First-principles data

| crystal | symmetry | system | method | remark | result |
|---|---|---|---|---|---|
| BaRh2SnAs | I4mm | Sb substituting for As, 1 in 5 | HSE06 | - | density of states within about 0.4 eV of the Fermi level 0.366 states/eV per atom |
| Na2MnTiS4 | P2/m | - | PBEsol | - | density of states within about 0.4 eV of the Fermi level 0.435 states/eV per atom; largest spin moment on one atom 3.798 μB |
| Mo<sub>2</sub>TiSe<sub>6</sub> | P3m1 | - | GFN1-xTB (tight binding) | doubtful: it relaxed to a cell whose proportions differ from the given one's by over 8% | density of states within about 0.4 eV of the Fermi level 0.470 states/eV per atom |
| Zr<sub>3</sub>As<sub>2</sub> | Pnma | - | r2SCAN+D3(BJ)-ATM | - | density of states within about 0.4 eV of the Fermi level 0.499 states/eV per atom |
| B20 AlPt | - | Mn<sub>Pt</sub>, 3.12% Mn-doped | PBEsol | - | density of states within about 0.4 eV of the Fermi level 0.213 states/eV per atom; spin polarisation near the Fermi level -19.94 %; largest spin moment on one atom 3.282 μB |
| MgRh2PtB | P4/mmm | Ga substituting for B, 1 in 8 | vdW-DF3-opt2 | - | density of states within about 0.4 eV of the Fermi level 0.662 states/eV per atom |
| CdZnAg<sub>2</sub>Sc<sub>4</sub> | C2/m | - | HSE06 | - | density of states within about 0.4 eV of the Fermi level 0.551 states/eV per atom |
| NbB<sub>2</sub> | P-3m1 | vanadium substituting for Nb, 1 out of 18 | r²SCAN | - | density of states within about 0.4 eV of the Fermi level 0.342 states/eV per atom |
| WMoS2Te2 | P21/m | P substituting for S (next to 3 W), 1 in 8 | r2SCAN+rVV10 | - | density of states within about 0.4 eV of the Fermi level 0.348 states/eV per atom |
| PbAlLaGe | P3m1 | - | OFR2 | - | density of states within about 0.4 eV of the Fermi level 0.472 states/eV per atom |
| GaZr<sub>2</sub>N | R3m | - | r2SCAN-L | - | density of states within about 0.4 eV of the Fermi level 0.389 states/eV per atom |
| Ge<sub>6</sub>Si<sub>5</sub>C | Pm | - | r2SCAN+SOC | - | density of states within about 0.4 eV of the Fermi level 0.053 states/eV per atom |
| Ga<sub>3</sub>PtRu<sub>2</sub> | P4/mmm | V<sub>Ga</sub><sup>0</sup> (next to 6 Ga, 4 Pt and 4 Ru), periodic cell with 24 atoms | PBEsol | - | density of states within about 0.4 eV of the Fermi level 0.665 states/eV per atom |
| L21 FeCo<sub>2</sub>Si | - | Ge<sub>Co</sub>, 1 out of 16 | r²SCAN | - | density of states within about 0.4 eV of the Fermi level 0.498 states/eV per atom; spin polarisation near the Fermi level -44.92 %; net spin moment of the cell 46.92 μB; largest spin moment on one atom 3.150 μB |
| ZnNiIrNb | I-4m2 | - | vdW-DF | doubtful: the average over energy may be far from the value at the Fermi level itself, and can even change the other way | density of states within about 0.4 eV of the Fermi level 0.627 states/eV per atom |
| AlRh<sub>5</sub> | Cmmm | Pb<sub>Al</sub>, 1 out of 6 | r2SCAN+rVV10+SOC | - | density of states within about 0.4 eV of the Fermi level 1.089 states/eV per atom |
| PtCaAs | P-6m2 | - | r2SCAN+SOC | doubtful | density of states within about 0.4 eV of the Fermi level 0.452 states/eV per atom |
| Ga<sub>3</sub>Zn<sub>3</sub>V | R-3m | - | HSE06 | - | density of states within about 0.4 eV of the Fermi level 0.229 states/eV per atom |
| ZrNi6Ge6 | P-31m | Ga substituting for Ge (site 2 of 3), 1 in 18 | LDA | - | density of states within about 0.4 eV of the Fermi level 0.646 states/eV per atom |
| Co<sub>3</sub>Ru<sub>2</sub> | P3m1 | Pd<sub>Co</sub> (site 4 of 6), 5.56% Pd-doped | PBEsol | - | density of states within about 0.4 eV of the Fermi level 1.042 states/eV per atom; spin polarisation near the Fermi level -19.61 %; net spin moment of the cell 24.78 μB; largest spin moment on one atom 1.741 μB |
| Al<sub>3</sub>Ag<sub>5</sub>Sr<sub>2</sub> | C222 | Cd<sub>Ag</sub> (site 4 of 4), 1 out of 15 | HSE03 | - | density of states within about 0.4 eV of the Fermi level 0.305 states/eV per atom |
| In<sub>4</sub>SbSe<sub>3</sub> | I4/mmm | - | HSE06 | - | density of states within about 0.4 eV of the Fermi level 0.298 states/eV per atom |
| Hf2Ta2C3 | R3m | neutral Hf interstitial, 28-atom cell | AM05 | doubtful: the average over energy may be far from the value at the Fermi level itself, and can even change the other way | density of states within about 0.4 eV of the Fermi level 0.439 states/eV per atom |
| InBa<sub>5</sub>Si<sub>2</sub> | Fmmm | Al<sub>In</sub>, 1 out of 4 | r²SCAN | - | density of states within about 0.4 eV of the Fermi level 0.820 states/eV per atom |
| RhP<sub>3</sub> | Im-3 | P<sub>Rh</sub><sup>0</sup>, periodic cell with 32 atoms | r2SCAN+SOC | - | density of states within about 0.4 eV of the Fermi level 0.160 states/eV per atom |
| Rh<sub>5</sub>Sr<sub>2</sub>Ge<sub>4</sub> | Fmmm | Sn<sub>Ge</sub>, 1 out of 12 | PBEsol | - | density of states within about 0.4 eV of the Fermi level 0.379 states/eV per atom |
| Nb<sub>3</sub>TaHf<sub>2</sub>C<sub>6</sub> | P-3m1 | V<sub>Nb</sub><sup>0</sup> (site 1 of 2), periodic cell with 36 atoms | HSEsol | - | density of states within about 0.4 eV of the Fermi level 0.216 states/eV per atom |
| Hf4Co7Ge6 | Im-3m | Ni substituting for Co (6-fold site), 1 in 14 | r2SCAN+rVV10 | - | density of states within about 0.4 eV of the Fermi level 0.510 states/eV per atom |
| CaF2-type CoSi<sub>2</sub> | - | - | BEEF-vdW | - | density of states within about 0.4 eV of the Fermi level 0.386 states/eV per atom |
| Ag<sub>3</sub>Pt | P-6m2 | - | LDA | - | density of states within about 0.4 eV of the Fermi level 0.354 states/eV per atom |
| InSc<sub>2</sub>Mg | Fm-3m | - | r2SCAN+D3(BJ)-ATM | - | density of states within about 0.4 eV of the Fermi level 0.728 states/eV per atom |
| AgCo | P-3m1 | Au<sub>Ag</sub> (site 3 of 3), 4.17% Au-doped | r²SCAN | - | density of states within about 0.4 eV of the Fermi level 0.676 states/eV per atom; spin polarisation near the Fermi level -58.51 %; net spin moment of the cell 45.28 μB; largest spin moment on one atom 2.014 μB |